DFT results

[rev-vdW-DF2] BN* dissociation to B* and N* on the Si-terminated NiSi2(111) surface (remark: the surface itself rearranges): B-N distance in the transition state (breaking bond) = 2.28 Å, magnitude of the transition state's imaginary frequency (rigid slab) = 208 cm-1, net Bader charge on the adsorbate in the transition state = -2.70 e, zero-point correction to the forward barrier = -0.04 eV